Calculated properties

* PbMg₃Se₄ (Pm3̄m, No. 221): PET-OMAD-S (machine-learned potential) formation energy from the elements -0.98 eV/atom